DFT results

Calculations on the (110) surface of V2ReOs [Fm-3m] with r2SCAN meta-GGA yield a work function of 4.89 eV. With the study of a defect in DD-RSH-CAM (with r2SCAN+rVV10's lattice and size correction), we obtain for interstitial phosphorus in luzonite-type InGa3As4 a defect's donor level by DD-RSH-CAM, below the conduction-band bottom of 0.01 eV, a defect's acceptor level by DD-RSH-CAM, above the valence-band top of 1.13 eV and a defect's deepest level by DD-RSH-CAM, from the nearer band edge of 0.01 eV.